Simulation summary

## clean (001) face of HfO2 in the monoclinic phase, surface Hf atom (bonded to 6 O; 0.9 Å below the adsorbate-free surface's top heavy atom) beside reacted SiH4 (split into SiH3 (on Hf and O) and H (on Hf)), adsorbed at a surface density of 0.95 × 10¹⁴ per cm²
r2SCAN ΔSCF on r2SCAN+rVV10 geometries results
remark: its lab check passed, but had no case like this; the surface is metastable, as it has a lower form; its calibration, in a metal, may not carry over; other products may be lower; less sure for a transition metal in a compound
Hf 4f7/2 XPS peak position on a binding-energy scale zeroed at the adsorbate-free surface's vacuum level and calibrated with one measured line: 22.11 eV

## (111) face of silicon whose topmost atoms each carry a single hydrogen atom, Hf atom (in C9H24HfN3; bonded to 3 N, and to Si of the surface) of the adsorbed product of the step Si-H* + Hf(NEtMe)4 → Si-Hf(NEtMe)3* + HNEtMe, adsorbed at a surface density of 0.87 × 10¹⁴ per cm²
HSE06 ΔSCF on r2SCAN+rVV10 geometries results
remark: its lab check passed, but had no case like this; its calibration, in a metal, may not carry over; the product may have lower forms; less sure for a transition metal in a compound
Hf 4f7/2 XPS peak position on a binding-energy scale zeroed at the adsorbate-free surface's vacuum level and calibrated with one measured line: 20.24 eV

## (0001) surface of 4H-SiC with every top-layer Si atom terminated by a single OH, Hf atom (bonded to 4 I, and to 3 O of the surface) of intact adsorbed HfI4, adsorbed at a surface density of 1.02 × 10¹⁴ per cm²
PBEsol ΔSCF on r2SCAN+rVV10 geometries results
remark: its lab check passed, but had no case like this; an idealized termination; its calibration, in a metal, may not carry over; less sure for a transition metal in a compound
Hf 4f7/2 XPS peak position on a binding-energy scale zeroed at the adsorbate-free surface's vacuum level and calibrated with one measured line: 21.33 eV

## bare cubic TaN(100), distorted, Hf atom (bonded to 3 N and 5 C, and to N of the surface) of intact adsorbed HfCp(NMe2)3, coverage 0.65 per nm²
r2SCAN ΔSCF on r2SCAN+rVV10 geometries results
remark: its lab check passed, but had no case like this; the thin slab distorts; the surface is metastable, as it has a lower form; the slab is probably too thin, so it may be 0.4 eV off; its calibration, in a metal, may not carry over; a bond of the surface opens; less sure for a transition metal in a compound
binding energy of the Hf 4f7/2 photoemission line (zero at the Fermi level, calibrated using one measured line): 15.78 eV

## pristine CoSi2(111) terminated by a complete Si–Co–Si triple layer, Hf atom (bonded to 4 Cl, and to Co and 2 Si of the surface) of intact adsorbed HfCl4, adsorbed at a surface density of 0.91 × 10¹⁴ per cm²
RPBE ΔSCF on r2SCAN+rVV10 geometries results
remark: its lab check passed, but had no case like this; its calibration, in a metal, may not carry over; at best metastable, as a reacted form is lower; less sure for a transition metal in a compound
binding energy of the Hf 4f7/2 photoemission line (zero at the Fermi level, calibrated using one measured line): 15.89 eV

## InGaZnO4 (amorphous, 6.9 surface OH per nm²), Hf atom (in Cl2Hf; bonded to 2 Cl, and to 2 O of the surface) of the adsorbed product of the step O-H* + O-HfCl3* → (O)2HfCl2* + HCl (earlier: HfCl4 binds at O-H and loses Cl as HCl), adsorbed at a surface density of 0.86 × 10¹⁴ per cm²
r2SCAN ΔSCF on r2SCAN+rVV10 geometries results
remark: its lab check passed, but had no case like this; one small patch, and a learned potential made the glass; the surface is metastable, as it has a lower form; its calibration, in a metal, may not carry over; the product may have lower forms; less sure for a transition metal in a compound
Hf 4f7/2 XPS peak position on a binding-energy scale zeroed at the adsorbate-free surface's vacuum level and calibrated with one measured line: 20.88 eV

## β-Si3N4(0001) (6.0 NH2/nm², 6.0 NH/nm²), Hf atom (in C6H23HfN6Ti; bonded to 3 N, and to 4 N of the surface) of the adsorbed product of the step Hf-N-H* + Ti(NMe2)4 → Hf-N-Ti(NMe2)3* + HNMe2 (earlier: HfCl4 binds at N-H and loses Cl as HCl, then NH3 replaces the grafted group's Cl with NH2, releasing HCl (three times)), adsorbed at a surface density of 0.67 × 10¹⁴ per cm²
r2SCAN ΔSCF on r2SCAN+rVV10 geometries results
remark: its lab check passed, but had no case like this; its calibration, in a metal, may not carry over; the product may have lower forms; less sure for a transition metal in a compound
Hf 4f7/2 XPS peak position on a binding-energy scale zeroed at the adsorbate-free surface's vacuum level and calibrated with one measured line: 19.09 eV

## hydroxylated monoclinic ZrO2(-111) surface (4.5 bridging OH/nm²), Hf atom (in C11H24HfN3; bonded to 3 N and 5 C, and to O of the surface) of reacted HfCp(NMe2)3 (turned into C11H24HfN3 (with H from the slab, on O)), adsorbed at a surface density of 0.75 × 10¹⁴ per cm²
r2SCAN ΔSCF on r2SCAN+rVV10 geometries results
remark: its lab check passed, but had no case like this; its calibration, in a metal, may not carry over; other products may be lower; less sure for a transition metal in a compound
Hf 4f7/2 XPS peak position on a binding-energy scale zeroed at the adsorbate-free surface's vacuum level and calibrated with one measured line: 20.53 eV

## silanol-terminated SiO2 (α-cristobalite, (101) face) with 4.9 single ≡Si–OH sites per nm², Hf atom (bonded to 4 O, and to O of the surface) of intact adsorbed Hf(OiPr)4, adsorbed at a surface density of 0.61 × 10¹⁴ per cm²
HSE06 ΔSCF on r2SCAN+rVV10 geometries results
remark: its lab check passed, but had no case like this; its calibration, in a metal, may not carry over; at best metastable, as a reacted form is lower; less sure for a transition metal in a compound
Hf 4f7/2 XPS peak position on a binding-energy scale zeroed at the adsorbate-free surface's vacuum level and calibrated with one measured line: 21.34 eV

## hydroxylated α-Al2O3(0001), with 15.3 bridging OH per nm², Hf atom (in ClHf; bonded to Cl, and to 3 O of the surface) of the adsorbed product of the step O-H* + (O)2HfCl2* → (O)3HfCl* + HCl (earlier: HfCl4 binds at O-H and loses Cl as HCl, then the grafted group loses Cl as HCl to another O-H), coverage 0.73 per nm²
HSE06 ΔSCF on r2SCAN+rVV10 geometries results
remark: its lab check passed, but had no case like this; its calibration, in a metal, may not carry over; the product may have lower forms; less sure for a transition metal in a compound
Hf 4f7/2 XPS peak position on a binding-energy scale zeroed at the adsorbate-free surface's vacuum level and calibrated with one measured line: 20.16 eV

## gaseous methoxo(methyl)bis(methylcyclopentadienyl)hafnium (Hf(MeCp)2Me(OMe)), Hf atom (bonded to O and 11 C), isolated molecule
PBEsol ΔSCF on r2SCAN+rVV10 geometries results
remark: its lab check passed, but lacked some of these elements; its calibration, in a metal, may not carry over; less sure for a transition metal in a compound
Hf 4f7/2 ionization potential (IP, relative to vacuum, aligned to one experimental line): 20.62 eV

## clean Cu(111), Hf atom (bonded to 4 Br, and to 3 Cu of the surface) of intact adsorbed HfBr4, adsorbed at a surface density of 1.14 × 10¹⁴ per cm²
r2SCAN ΔSCF on r2SCAN+rVV10 geometries results
remark: its lab check passed, but had no case like this; its calibration, in a metal, may not carry over; less sure for a transition metal in a compound
binding energy of the Hf 4f7/2 photoemission line (zero at the Fermi level, calibrated using one measured line): 15.93 eV

## p(2×2) asymmetric-dimer reconstruction of clean Ge(100), Hf atom (bonded to 4 Cl, and to Ge of the surface) of intact adsorbed HfCl4, adsorbed at a surface density of 0.78 × 10¹⁴ per cm²
r2SCAN ΔSCF on r2SCAN+rVV10 geometries results
remark: its lab check passed, but had no case like this; its calibration, in a metal, may not carry over; less sure, as electrons probably drifted into a level that the hole pulls down; less sure for a transition metal in a compound
Hf 4f7/2 XPS peak position on a binding-energy scale zeroed at the adsorbate-free surface's vacuum level and calibrated with one measured line: 21.46 eV

## hydroxylated w-ZnO(0001) with a bridging OH coverage of 5.6 nm⁻², Hf atom (in Cl3Hf; bonded to 3 Cl, and to 2 O of the surface) of the adsorbed product of the step O-H* + HfCl4 → O-HfCl3* + HCl, adsorbed at a surface density of 0.92 × 10¹⁴ per cm²
PBEsol ΔSCF on r2SCAN+rVV10 geometries results
remark: its lab check passed, but had no case like this; the slab has an unscreened polarization field; the slab's own field lowers the top's lines by roughly 0.2 eV against the substrate's; its calibration, in a metal, may not carry over; the product may have lower forms; less sure for a transition metal in a compound
Hf 4f7/2 XPS peak position on a binding-energy scale zeroed at the adsorbate-free surface's vacuum level and calibrated with one measured line: 19.00 eV

## Mo(110), with half a layer of O in threefold hollows (2×1), Hf atom (in Cl3Hf; bonded to 3 Cl, and to 2 O of the surface) of reacted HfCl4 (split into Cl3Hf (on Mo and O) and Cl (on Mo)), coverage 0.89 per nm²
RPBE ΔSCF on r2SCAN+rVV10 geometries results
remark: its lab check passed, but had no case like this; its calibration, in a metal, may not carry over; other products may be lower; less sure for a transition metal in a compound
binding energy of the Hf 4f7/2 photoemission line (zero at the Fermi level, calibrated using one measured line): 16.28 eV

## hydroxylated β-Ga2O3(010), with 5.8 terminal OH and 5.8 bridging OH per nm², Hf atom (in C6H18HfN3; bonded to 3 N, and to 4 O of the surface) of the adsorbed product of the step O-H* + Hf(NMe2)4 → O-Hf(NMe2)3* + HNMe2, coverage 0.73 per nm²
r2SCAN ΔSCF on r2SCAN+rVV10 geometries results
remark: its lab check passed, but had no case like this; its calibration, in a metal, may not carry over; the product may have lower forms; less sure for a transition metal in a compound
Hf 4f7/2 XPS peak position on a binding-energy scale zeroed at the adsorbate-free surface's vacuum level and calibrated with one measured line: 20.49 eV